DFT results

Ba₄GdPd₃O₁₂ (space group C2/m, monoclinic) by r2SCAN meta-GGA -> main component Vzz of the EFG tensor at Gd -3.18 ×10²¹ V/m², EFG asymmetry parameter η at the Gd site 0.17, magnitude of e²qQ/h at the Gd site 97.6 MHz, highest zero-field quadrupole resonance frequency of the Gd nuclei 49.1 MHz
Y2Pd3Al (space group P63/mmc) by r2SCAN meta-GGA -> unscreened plasma frequency 3.56 eV, square root of the mean-square Fermi velocity 3.81 ×10⁵ m/s, ρ0 × λ 16.2 ×10⁻¹⁶ Ω m², minimum unscreened plasma frequency 2.98 eV, maximum plasma energy ħω_p 4.49 eV, ρλ product along the best axis 10.0 ×10⁻¹⁶ Ω m²
SrCaMn₂O₆ (space group Cmmm, orthorhombic) by r2SCAN meta-GGA -> average manganese spin moment with its induced spin polarisation included 2.9 μB
Sc₄RuPd₂In (space group R3̄m, rhombohedral) by r2SCAN meta-GGA -> scandium 3d occupation number per atom 1.8, normalized first moment of the occupied Sc 3d projected density of states about EF -2.13 eV, ruthenium 4d occupation number per atom 7.6, normalized first moment of the occupied Ru 4d projected density of states about EF -2.05 eV, palladium 4d occupation number per atom 9.3, normalized first moment of the occupied Pd 4d projected density of states about EF -3.52 eV
SrMnCuAs₂ (space group I4̄m2, tetragonal) by r2SCAN meta-GGA -> site-projected magnetic moment of Sr 0.04 μB, site-projected magnetic moment of Mn 3.80 μB, site-projected magnetic moment of As -0.08 μB
Sb₃Te (space group Cmcm, orthorhombic), antimony-121 Mössbauer spectra by r2SCAN+rVV10 -> site-averaged isomer shift δIS (rel. to InSb) -3.12 mm/s
RbTlGeSeS₂ (space group C2/m, monoclinic) by r2SCAN+rVV10 -> energy separation ΔE to the next valence band 0.08 eV
MnRh₆Zn₅ (space group Cmmm, orthorhombic) by r2SCAN meta-GGA -> magnetization M 0.00 μB/atom
Rb2LiBP2 (space group C2/m) by r2SCAN+rVV10 -> mh* (10° from c) 0.79 m0, mh* (∥ b) 0.86 m0, effective hole mass along a direction tilted 10° from the normal to the b–c plane 4.5 m0
Zr₄Rh (space group I4/m, tetragonal) by r2SCAN meta-GGA -> average QTAIM atomic volume of Zr 19.7 Å³, average QTAIM atomic volume of Rh 25.1 Å³
C₈H₅ClN₂O₆ (space group P1̄, triclinic) by HSE06 hybrid DFT -> calculated energy band gap 3.87 eV
Ca₂Ag₅Zn₄ (space group Immm, orthorhombic) by r2SCAN meta-GGA -> magnitude of e²qQ/h at the Zn site 12.0 MHz, highest zero-field quadrupole resonance frequency of the Zn nuclei 3.59 MHz
Cu3NiTi8S16 (space group R3m) by r2SCAN meta-GGA -> formation energy per atom -1.35 eV per atom
V₄W₃Ru₂ (space group P3̄m1, trigonal) by r2SCAN meta-GGA -> modulus of rigidity (G) 128 GPa, Young modulus 331 GPa, Poisson's ratio 0.30, density ρ 12.5 g/cm^3, bulk modulus 272 GPa, A^U 0.12
La₃Au₈Al₃ (space group C2/m, monoclinic) by r2SCAN meta-GGA -> stiffness coefficient c46 -4.2 GPa
Ba₅SrSb₄ (space group C2/m, monoclinic) by r2SCAN+rVV10 -> average partial charge on barium by Bader partitioning 1.24 e, average partial charge on strontium by Bader partitioning 1.40 e, average partial charge on antimony by Bader partitioning -1.90 e